Simulation summary

DFT (LDA) gives Si on the Al site (Si(Al)) (next to 6 Cu) in Al₅Cu₇Ti (C2) (site fraction 1/10) a density of states within about 0.4 eV of the Fermi level of 0.365 states/eV per atom.
DFT (r2SCAN) predicts that Zn on the Al site (Zn(Al)) in AlCu₆Mg (P-6m2) (site fraction 1/6) has a density of states within about 0.4 eV of the Fermi level of 0.285 states/eV per atom.
r2SCAN+D3(BJ)-ATM predicts that NbHf₄S₁₀ (C2/m) has a density of states within about 0.4 eV of the Fermi level of 0.267 states/eV per atom.
DFT (PBEsol) predicts that neutral antisite Pt on the Ta sublattice (Pt(Ta)) in Pt₂Co₄MoTa (Amm2) (32-site supercell) has a density of states within about 0.4 eV of the Fermi level of 0.966 states/eV per atom, a spin polarisation near the Fermi level of -15.83 %, a net spin moment of the cell of 10.11 μB and a largest spin moment on one atom of 1.029 μB.